BaVO3 (space group C2221)
functional: r²SCAN+U
opposite-spin valence band edge below the VBM: 1.49 eV
CBM offset between the two spin channels: 0.39 eV

Ta6PtIn (space group Pm-3)
functional: r²SCAN
CIE 1976 lightness: 83
redness (a*): -2
b* coordinate in CIELAB colour space: 5
C*: 6

Ni2PtSi4 (space group R-3m)
functional: r²SCAN
avg. Bader vol. (Ni): 12.8 Å3
avg. Bader vol. (Pt): 20.6 Å3
avg. Bader vol. (Si): 12.2 Å3

GaInScZr (space group P4mm)
functional: r²SCAN
mean atoms-in-molecules (AIM) charge on Sc: 1.28 e
mean atoms-in-molecules (AIM) charge on Zr: 0.94 e
mean atoms-in-molecules (AIM) charge on In: -0.96 e
mean atoms-in-molecules (AIM) charge on Ga: -1.26 e

AlNb (space group Cmmm)
functional: r²SCAN
mean atoms-in-molecules (AIM) charge on Nb: 0.06 e
mean atoms-in-molecules (AIM) charge on Al: -0.06 e

AgBiCa2S4 (space group Fmm2)
functional: r²SCAN
shortest Bi–S distance: 2.65 Å
shortest Ag–S distance: 2.69 Å
shortest Ca–S distance: 2.83 Å

P4Re3 (space group C2/m)
functional: r²SCAN
Re(ε) at 633 nm: 13
dielectric loss factor ε″ at 633 nm wavelength: 15

CaAgScSe3 (space group Cmcm)
functional: r²SCAN
mh* (∥ c): 0.37 m_0
hole effective mass along a: 0.98 m_0
effective mass of holes in the b direction: 2.3 m_0

F5O7V6 (space group Pm)
functional: r²SCAN+U
partial DOS of V 3d states at EF per eV and V atom: 0.60
partial DOS of O 2p states at EF per eV and O atom: 0.15
partial DOS of F 2p states at EF per eV and F atom: 0.026

Ge4Pd5Rh4 (space group I4/m)
functional: r²SCAN
CIE 1976 lightness: 78
redness (a*): 0.00
b* coordinate in CIELAB colour space: 3
C*: 3

Ba2CoN2 (space group I4/mmm)
functional: r²SCAN
B0: 62 GPa

RbSSeY (space group P63mc)
functional: r²SCAN+rVV10
hole effective mass mh* in the (001) plane: 0.67 m_0